Simulation summary

- Si₃Ge (P-4m2) doped with indium to 1.9×10²⁰ cm⁻³ (0.521% of the silicon sites), long-range-ordered alloy, q = 0 dopant with periodic images, nearest neighbors 2 Si and 2 Ge, r2SCAN lattice of the undoped host, site point group mm2, no SOC: TASK on r²SCAN geometries (remark: not checked against measurements; another form is close in energy, and other methods may prefer it) energy shift upon doping of the lowest component of the split valence band maximum -0.225 eV, spectral weight of the lowest sublevel of the split valence band edge 15 %, shift caused by doping in the second lowest of the levels split from the top of the valence band 0.077 eV, spectral weight w of the second-lowest-lying state split from the VB edge 84 %
- Si₃Ge (P-4m2) doped with manganese to 7.5×10²⁰ cm⁻³ (2.08% of the silicon sites), long-range-ordered alloy, q = 0 dopant with periodic images, nearest neighbors 2 Si and 2 Ge, r2SCAN lattice of the undoped host, site point group mm2, no SOC: HSE06 on r²SCAN geometries (remark: not checked against measurements; another form is close in energy, and other methods may prefer it; its carriers are neither clearly free nor bound; the valence band edge is ill-defined) energy of the lowest majority-spin VBM-derived level relative to the undoped VBM -0.581 eV, spectral weight carried by the lowest level split from the top of the valence band, for majority spin 16 %, shift due to doping of the second-lowest majority-spin level arising from the splitting of the valence band maximum (VBM) -0.432 eV, spectral weight of the second-lowest-energy component of the split valence band maximum in the majority-spin channel 23 %, energy shift on doping of the third-lowest valence-band-edge state, majority spin 0.477 eV, spectral weight of the third-lowest VBM-derived level (majority spin) 32 %
- Se-doped β-Ga₂O₃ (C2/m, 5.56% of O sites substituted, 3.2×10²¹ cm⁻³), neutral dopant superlattice, 3 Ga nearest neighbors, 1 of them tetrahedrally coordinated, lattice fixed at the undoped r2SCAN value, without SOC: TASK on r²SCAN geometries (remark: not checked against measurements; the valence band edge is ill-defined) energy shift upon doping of the lowest component of the split valence band maximum -0.220 eV, spectral weight of the lowest sublevel of the split valence band edge 57 %, shift caused by doping in the second lowest of the levels split from the top of the valence band 1.079 eV, spectral weight w of the second-lowest-lying state split from the VB edge 25 %
- Ti-doped 4H-SiC (P6₃mc, 3.0×10²¹ cm⁻³, 6.25% of C sites substituted), charge-neutral periodic doping, quasicubic site bonded to 4 silicon atoms, cell fixed to the undoped r2SCAN lattice, dopant site symmetry m, no spin-orbit interaction: TASK on r²SCAN geometries (remark: not checked against measurements; the structure may be peculiar to so small a cell) energy shift upon doping of the lowest component of the split valence band maximum -0.283 eV, spectral weight of the lowest sublevel of the split valence band edge 37 %, shift caused by doping in the second lowest of the levels split from the top of the valence band -0.239 eV, spectral weight w of the second-lowest-lying state split from the VB edge 32 %
- Mn-doped SiGe (F-43m, 7.3×10²⁰ cm⁻³, 3.12% of Si sites substituted), non-SOC calculation, ordered alloy host at its undoped r2SCAN lattice constants, periodic neutral impurity array: DFT (r2SCAN) (remark: not checked against measurements; its carriers are neither clearly free nor bound; the valence band edge is ill-defined) energy of the lowest majority-spin VBM-derived level relative to the undoped VBM -0.402 eV, spectral weight carried by the lowest level split from the top of the valence band, for majority spin 47 %, shift due to doping of the second-lowest majority-spin level arising from the splitting of the valence band maximum (VBM) 0.587 eV, spectral weight of the second-lowest-energy component of the split valence band maximum in the majority-spin channel 50 %
- monoclinic Ga₂O₃ (β phase, C2/m) with a substitutional La density of 6.3×10²⁰/cm³ (1.67% of the Ga lattice sites), periodic neutral impurity centers, 6 O in the first coordination shell, pristine r2SCAN lattice vectors, non-SOC calculation: LAK on r²SCAN geometries (remark: not checked against measurements) energy shift upon doping of the lowest component of the split valence band maximum -0.132 eV, spectral weight of the lowest sublevel of the split valence band edge 8 %, shift caused by doping in the second lowest of the levels split from the top of the valence band 0.011 eV, spectral weight w of the second-lowest-lying state split from the VB edge 87 %
- wurtzite CdSe (P63mc) with Al on 1.39% of the Cd sites (2.4×10²⁰ cm⁻³), periodic array of neutral dopants, at the undoped r2SCAN+rVV10 lattice, no spin-orbit coupling: LAK on r²SCAN geometries (remark: not checked against measurements) energy shift upon doping of the lowest component of the split valence band maximum -0.261 eV, spectral weight of the lowest sublevel of the split valence band edge 9 %, shift caused by doping in the second lowest of the levels split from the top of the valence band -0.002 eV, spectral weight w of the second-lowest-lying state split from the VB edge 88 %
- Sb-substituted cubic SrTiO₃ (Pm-3m) ([Sb] = 2.1×10²¹ cm⁻³, 12.5% of Ti sites), non-SOC calculation, ordered array of neutral impurities, host at its undoped r2SCAN lattice constants: TASK on r²SCAN geometries (remark: not checked against measurements; forms that distort the whole host were lower) energy shift upon doping of the lowest component of the split valence band maximum -0.384 eV, spectral weight of the lowest sublevel of the split valence band edge 34 %, shift caused by doping in the second lowest of the levels split from the top of the valence band -0.129 eV, spectral weight w of the second-lowest-lying state split from the VB edge 65 %
- C-substituted cubic BN (F-43m) ([C] = 5.3×10²¹ cm⁻³, 6.25% of N sites), non-SOC calculation, ordered array of neutral impurities, host at its undoped r2SCAN lattice constants: HSE06 on r²SCAN geometries (remark: not checked against measurements) energy shift upon doping of the lowest component of the split valence band maximum -1.257 eV, spectral weight of the lowest sublevel of the split valence band edge 15 %, shift caused by doping in the second lowest of the levels split from the top of the valence band 0.747 eV, spectral weight w of the second-lowest-lying state split from the VB edge 83 %
- InN (space group P63mc) doped with 2.0×10²¹ cm⁻³ Ge (6.25% of the In sublattice), non-SOC calculation, ordered array of neutral impurities, host at its undoped r2SCAN lattice constants: TASK on r²SCAN geometries (remark: not checked against measurements) energy shift upon doping of the lowest component of the split valence band maximum -0.606 eV, spectral weight of the lowest sublevel of the split valence band edge 8 %, shift caused by doping in the second lowest of the levels split from the top of the valence band -0.044 eV, spectral weight w of the second-lowest-lying state split from the VB edge 84 %